Simulation summary

[r²SCAN] TaCrMoC3 (space group P3m1): DOS within ~0.2 eV of E_F = 0.442 states/eV per atom, spin polarisation of the electronic states near the Fermi level = 13.41 %, maximum site-projected spin moment = 2.035 μB
[PBE] L12 InAg3, (110) biaxial strain, ε = +1%: DOS within ~0.2 eV of E_F = 0.290 states/eV per atom, average band velocity magnitude at E_F = 12.36 10⁵ m/s
[PBE] simple cubic Sb: DOS within ~0.2 eV of E_F = 0.502 states/eV per atom, average band velocity magnitude at E_F = 15.60 10⁵ m/s
[LDA] VNbN2 (space group P3m1), on the lattice of TaNbN2: DOS within ~0.2 eV of E_F = 0.536 states/eV per atom, average band velocity magnitude at E_F = 2.347 10⁵ m/s
[PBEsol] Sn2CuAgNi4 (space group R-3m), (10-10) biaxial strain, ε = +1.5%: DOS within ~0.2 eV of E_F = 0.584 states/eV per atom
[PBEsol] NbZrHf2N4 (space group Cmmm): DOS within ~0.2 eV of E_F = 0.362 states/eV per atom, G_VRH = 165.1 GPa, modulus of elasticity (Hill average) = 416.6 GPa, Hill-averaged Poisson ratio = 0.262, v_L (polycrystal) = 6.817 km/s, polycrystalline transverse sound velocity = 3.873 km/s
[r²SCAN] ZnLaSbS (space group P4/nmm), (100) biaxial strain, ε = -4.5% (remark: doubtful): DOS within ~0.2 eV of E_F = 0.061 states/eV per atom
[SCAN] PbHgSSe (space group P4/mmm): DOS within ~0.2 eV of E_F = 0.257 states/eV per atom, average band velocity magnitude at E_F = 6.528 10⁵ m/s